With HSE06 on r2SCAN geometries, we obtain for an In atom (bonded to 5 O; to 6 O without the defect; 3.08 Å from the defect) at interstitial H (charge +1; as a hydroxyl; nearest metals Ga at 2.3 Å, Ga at 2.4 Å, Ga at 2.5 Å, In at 3.1 Å and In at 3.2 Å) in amorphous In-Ga oxide (In:Ga = 1:5) (remark: such values missed their lab check, which had only other elements; a learned potential made the glass) an indium-115 quadrupolar coupling C_Q of -373 MHz.
With transition-state theory on r2SCAN+rVV10, we obtain for (cyclopentadienyl)tris(dimethylamido)hafnium adsorbed on a full inhibitor layer of methanethiol (bound by MeSH → CH3S* + ½ H2; 6.1 per nm²) on bare Cu(111) (1.48 nm² cell) (remark: not checked against measurements; with estimated vibrations) an activation energy for molecular desorption from the Arrhenius equation at 250 °C of 0.64 eV, a log10 of the pre-exponential for desorption of the adsorbed molecule without reaction, in s⁻¹, at 250 °C of 19.1, a 150 °C rate constant for desorption as the intact molecule, as log10(k/s⁻¹) of 11.5 and a 250 °C rate constant for desorption as the intact molecule, as log10(k/s⁻¹) of 13.0.